DFT results

GFN1-xTB (tight binding) gives Mo$_{3}$WSe$_{8}$ (Imm2, no. 44) ((010) plane strained biaxially by +0.8%) a calculated E$_{g}$^dir of 1.281 eV.